Calculated properties

Task: estimate the HSE06 result for the samarium gold antimonide Sm3Au3Sb4 [I-43d] (remark: 4f levels left out).
Answer: calculated energy gap 0.91 eV